r2SCAN run on Al5 Ge1 Ir2 Ni5 Si2 (No. 160) finished: magnetic moment per atom = 0.00 μ_B/atom
r2SCAN run on TaO2F (P3121) finished: elongation of the crystal's equilibrium form = 1.14, Wulff shape flatness = 1, area fraction of the dominant facet family in the Wulff shape = 51 %, weighted surface energy γ̄ (Wulff shape) = 0.97 J/m^2, ΔEf (5 nm particle) = -3.165 eV atom⁻¹, sphericity Ψ of the equilibrium particle shape = 0.92
r2SCAN+rVV10 run on 2H-barium nickelate (No. 194), (101̄0) face, no spin finished: ionization energy = 3.90 eV
r2SCAN run on Ag1 Ba3 Cd1 F3 S3 (No. 21), (011) face finished: γ_surf = 0.55 J/m^2
HSE06 with spin-orbit coupling where it matters, at 300 K run on strontium sulfate (No. 88) finished: density of states effective mass for electrons mde with the HSE06 hybrid functional = 0.45 m_0
r2SCAN+rVV10 run on Bi1 O7 V1 W1 (No. 2) finished: atomic volume = 12.8 Å^3/atom
r2SCAN run on Ag3 O5 S1 (No. 9) finished: computed VBM–CBM gap = 0.38 eV
PBEsol run on As12 Sn10 Sr7 (No. 10) finished: formation energy = -0.63 eV atom⁻¹
r2SCAN run on Sr13La2Cu2Pd2Ti6O35 (Cm) finished: D_calc = 5.60 g/cm³, formation energy ΔEcp relative to the most competing phases = 12 meV atom⁻¹, cohesive energy = 5.80 eV atom⁻¹
r2SCAN run on Mo2 O7 Sr1 (No. 2) finished: D_calc = 4.63 g/cm³, formation energy ΔEcp relative to the most competing phases = 38 meV atom⁻¹, cohesive energy = 5.75 eV atom⁻¹
r2SCAN run on sodium lanthanum titanate (No. 63), (101) face finished: ionization energy = 6.69 eV
r2SCAN+rVV10 run on Ge1 K2 Se3 (No. 14) finished: formation energy = -1.00 eV atom⁻¹
r2SCAN run on nickel digermanide (No. 58) finished: D_calc = 7.37 g/cm³, formation energy ΔEcp relative to the most competing phases = 107 meV atom⁻¹, cohesive energy = 4.19 eV atom⁻¹, density of states at the Fermi energy = 0.35 per eV per atom
r2SCAN run on Ba1 Be1 O2 (No. 63) finished: magnetic moment per atom = 0.00 μ_B/atom
r2SCAN+rVV10 run on Cd4 F12 Mg4 O3 (No. 160), (101̄1) face (remark: perhaps lowered by a distortion) finished: γ_surf = 1.01 J/m^2
HSE06+D3 run on Ag1 Al1 Cs4 Ge2 Se8 (No. 5) finished: computed VBM–CBM gap = 2.41 eV
r2SCAN+rVV10 run on Be2 Se3 Zn1 (No. 44) finished: bulk modulus B = 76 GPa
r2SCAN+rVV10 run on SrSn2Bi (R-3m) finished: formation energy = -0.46 eV atom⁻¹
r2SCAN run on Al3 Pd1 (No. 63), (130) face finished: γ_surf = 1.04 J/m^2
a fit to the RPA's screening (on r2SCAN's bands) run on Cs1 F4 Tl3 (No. 129) finished: screening wave vector = 1.23 Å⁻¹
r2SCAN run on Ca1 O5 Te2 (No. 133) finished: bulk modulus B = 47 GPa
r2SCAN run on In8 Mo1 P16 Sn3 Zn4 (No. 115) finished: atomic volume = 23.9 Å^3/atom
r2SCAN+D4 run on 3R-NbS2 (R3m), (01-18) surface finished: γ_surf = 0.60 J/m^2
r2SCAN run on Co3 Cu2 Pt1 (No. 164) (remark: the magnetic order is undecided) finished: largest atomic magnetic moment = 2.05 μB, spontaneous magnetization = 0.98 T, abs(P(EF)) = 42 %, FM stabilisation energy against the most favourable competing order = 1 meV per magnetic atom